Calculated properties

formula & space group & functional & calculated smallest direct gap [eV] \\
\hline
InAl$_4$P$_2$As$_3$ & R3m, No. 160 & PBE+D3(BJ) & 1.164 \\